formula; space group; system; functional; result
MgNbCo2; Fm-3m; (110) surface, 8.4 Å film; DFT-PBEsol; vacuum work function 4.26 eV
Zr4SnPN2; P-6m2; -; DFT-PBEsol; lowest zone-centre optic mode frequency (negative when imaginary) 81.27 1/cm
PdZrMoSe6; Cm; two-dimensional crystal, 2-layer slab; rVV10; electronic DOS in a window of about ±0.2 eV centered on the Fermi energy 0.307 states/eV per atom
Hf11TiN16; Pm; -; DFT-HSE06; "crystallographic density D_x 11.15 g/cm³; average distance from each atom to its closest neighbor 2.091 Å; cell parameter a 9.699 Å; lattice constant b 3.219 Å; lattice parameter c 10.66 Å; cell angle beta (conventional cell) 90.68 °"
(11-20) YScCS surface; R3m; 5.3-Å-thick slab; r²SCAN+D3(BJ)-ATM; computed bandgap energy 0.39 eV
(100) IrCoNi2Al4 surface; I4mm; 10.0-Å-thick slab; DFT-PBEsol; electronic DOS in a window of about ±0.2 eV centered on the Fermi energy 0.507 states/eV per atom
Hf5S8Se2; P3m1; -; r²SCAN+D3(BJ); "cell parameter a 3.653 Å; lattice parameter c 29.74 Å"
MnS2; P-3m1; two-dimensional crystal, layer count 1; DFT (LDA); net magnetization 0.80 μB per atom